{"formula": "ReCl₅···H₂O₂ precursor complex on the gas-phase protolysis pathway to Re(OOH)Cl₄ + HCl", "case": "triplet", "xc": "ωB97M-V//ωB97X-D3(BJ)", "remark": "not checked against measurements; strong spin-orbit coupling is left out", "H_rel (298 K, separated reactants as zero) [kJ mol⁻¹]": -54.4}